Calculated properties

PBEsol gives the band of the bend of OH bonded to Si (mixed with the bend of OH bonded to Ga; the lower in wavenumber of 2 such; 2 modes per cell) at the reacting site before the step Ga-O-H* + HfCl4 → Ga-O-HfCl3* + HCl (earlier: GaMe3 binds at O-H and loses Me as CH4, then H2O replaces the grafted group's Me with OH, releasing CH4 (twice)) on α-cristobalite SiO2(101) surface with 4.9 single silanol groups per nm² (cell area 1.6 nm²) (remark: such values missed their lab check in r2SCAN+rVV10; another conformer than in r2SCAN+rVV10) a harmonic vibrational frequency (intensity-weighted average) of 866 1/cm.
r2SCAN+rVV10 gives the band of the torsion of CH3 bonded to N (4 modes per cell) at the reacting site after the step Hf(NMe2)4 → Hf(NMe2)3* + NMe2* on bare Ir(111) surface (cell area 1.0 nm²) (remark: such values missed their lab check in r2SCAN+rVV10; the product may have lower forms) a harmonic vibrational frequency (intensity-weighted average) of 316 1/cm and a ν̃_harm with H replaced by ²H of 273 1/cm.
PBEsol gives the band of the symmetric Ga-C stretch of CH3 bonded to Ga (one mode per cell) at the reacting site after the step Ga(CH3)3(g) → Ga(CH3)2* + CH3* (at two bonded surface atoms (bare Si and bare Si)) on H/Si(110) (H-capped everywhere but the reacting site) (cell area 1.3 nm²) (remark: the product may have lower forms) a harmonic vibrational frequency of 529 1/cm.
rev-vdW-DF2 gives the band of the antisymmetric N-H stretch of hydrogen-bonded NH2 bonded to Hf and Si (one mode per cell) at the reacting site after the step N-H* + HfCl4 → N-HfCl3* + HCl on β-Si3N4(0001) with 6.0 NH2 and 6.0 NH per nm² (1.5 nm² cell) (remark: such values missed their lab check in r2SCAN+rVV10; the product may have lower forms) a harmonic vibrational frequency of 3352 1/cm.
r2SCAN+rVV10 predicts that the band of the O-H stretch of OH bonded to two Hf (the lower in wavenumber of 2 such; one mode per cell) at the reacting site after the step O-HfCl3* + H2O → O-HfCl2(OH)* + HCl (earlier: HfCl4 binds at O-H and loses Cl as HCl) on amorphous HfO2 with 6.7 OH/nm² (cell area 1.2 nm²) (remark: such values missed their lab check in r2SCAN+rVV10; one small patch, and a learned potential made the glass; the product may have lower forms) has a harmonic vibrational frequency of 3711 1/cm, a band position with Morse anharmonic correction of 3520 1/cm and a ν̃_harm with H replaced by ²H of 2701 1/cm.
PBEsol at r2SCAN's lattice predicts that the Ga(As)–Si(As) pair in ZB gallium arsenide (charge -1, Cs symmetry, local vibrational mode: the highest of 3) (remark: the structure may be metastable in r2SCAN) has a vibrational wavenumber in the harmonic approximation using a cell with 64 sites and a single k point of 378 1/cm.
PBEsol predicts that the band of the Al-O stretch of O bonded to Al and two Zn (mixed with the skeletal bend at Zn bonded to four O; one mode per cell) at the reacting site before the step O-H* + O-AlCl2* → (O)2AlCl* + HCl (earlier: AlCl3 monomer binds at O-H and loses Cl as HCl) on amorphous InGaZnO4 with 6.9 OH/nm² (cell area 1.2 nm²) (remark: such values missed their lab check in r2SCAN+rVV10; one small patch, and a learned potential made the glass; other bonds also changed, which the equation doesn't show) has a harmonic vibrational frequency of 814 1/cm.
rev-vdW-DF2 predicts that the band of the skeletal bend at N bonded to two C and two Ru (mixed with the antisymmetric Ru-N stretch of N bonded to two C and two Ru; the 2nd highest in wavenumber of 3 such; one mode per cell) at the reacting site before the step NMe2* → NMe* + CH3* (earlier: NMe2 is adsorbed alone) on bare Ru(0001) (1.0 nm² cell) (remark: such values missed their lab check in r2SCAN+rVV10) has a harmonic vibrational frequency of 402 1/cm.
PBEsol at r2SCAN's lattice predicts that the Si(In)–O(i) pair in bixbyite indium oxide (Ia-3) (charge +2, C1 symmetry, local vibrational mode: the 3rd highest of 5) (remark: its lab check passed, but had no case like this) has a harmonic frequency of 666 1/cm.
r2SCAN+rVV10 predicts that a gain peak (mostly the C-O stretch of CO bonded to three Rh) in the infrared difference spectrum (after less before, reacting groups only, field normal to the surface, 20 cm-1 line width) of the step Ni(CO)4 → Ni(CO)3* + CO* on bare Rh(111) surface (cell area 1.0 nm²) (remark: such values missed their lab check in r2SCAN+rVV10; the product may have lower forms) has a harmonic vibrational frequency of 1766 1/cm.
rev-vdW-DF2 predicts that the band of the Si-O stretch of O bonded to Si and two Zr (mixed with the skeletal bend at Si bonded to three C and O; one mode per cell) at the reacting site after the step O-H* + SiMe3(NMe2) → O-SiMe3* + HNMe2 on hydroxyl-covered monoclinic ZrO2(001) with 7.5 bridged OH groups per nm² (cell area 1.1 nm²) (remark: such values missed their lab check in r2SCAN+rVV10; the product may have lower forms) has a harmonic vibrational frequency of 858 1/cm.
rev-vdW-DF2 gives the band of the rock of CH3 bonded to N (the 2nd highest in wavenumber of 4 such; one mode per cell) at the reacting site before the step NMe2* → MeN=CH2* + H* (earlier: NMe2 is adsorbed alone) on bare Mo(110) surface (cell area 1.1 nm²) (remark: such values missed their lab check in r2SCAN+rVV10) a harmonic vibrational frequency of 1089 1/cm.
r²SCAN predicts that the B(Ga)–Mg(Ga) pair in hexagonal gallium nitride (charge 0, C1 symmetry, local vibrational mode: the 9th highest of 9, in a phonon gap) (remark: its lab check passed, but had no case like this) has a harmonic frequency of 411 1/cm and an ω_harm (defect B: ¹¹B → ¹⁰B) of 414 1/cm.
rev-vdW-DF2 predicts that the band of the antisymmetric Hf-Cl stretch of Cl bonded to Hf (one mode per cell) at the reacting site after the step S-H* + HfCl4 → S-HfCl3* + HCl on fully passivated Ge(100)-2×1 with one SH on each dimer atom along one side of the row and one H on each along the other (cell area 1.3 nm²) (remark: the product may have lower forms) has a harmonic vibrational frequency of 325 1/cm.
r2SCAN+rVV10 gives the band of the Si-O stretch of O bonded to Hf and Si (mixed with the Hf-O stretch of O bonded to Hf and Si; one mode per cell) at the reacting site after the step O-H* + HfCl4 → O-HfCl3* + HCl on Si0.5Ge0.5(100), with OH on each dimer's Si and H on its Ge, on alternate sides of the row (cell area 1.2 nm²) (remark: one random arrangement of the alloy; the product may have lower forms) a harmonic vibrational frequency of 972 1/cm and a ν̃_harm with H replaced by ²H of 971 1/cm.
r²SCAN gives the V(Sb)–H(i) pair in zinc-blende gallium antimonide (F-43m) (charge 0, Cs symmetry, local vibrational mode: the highest of 3, mainly a stretch of Ga-H) a harmonic frequency of 1823 1/cm, a vibrational wavenumber in the harmonic approximation using a cell with 64 sites and a single k point of 1820 1/cm and a harmonic wavenumber with deuterium substituted for the hydrogen atom of the defect of 1298 1/cm.